Calculated properties

Cs2CaSnO4 [P-1], P-1 order / HSE06 / relative energy E$_{rel}$ (reference: P2/m ordering): -17.35 meV per atom